Task: estimate the rVV10 result for a nanosheet of Sb<sub>6</sub>S<sub>3</sub>Se<sub>2</sub>Te<sub>4</sub> in #8 (1 layer).
Answer: cleavage energy 0.4 J/m2